Calculated properties

formula; symmetry; theory; per-atom electron population of the occupied Sb(5p) states; normalized first moment of the occupied Sb 5p projected density of states about the VBM [eV]
BeGeSb2; I-42d; r²SCAN+rVV10; 3.2; -3.27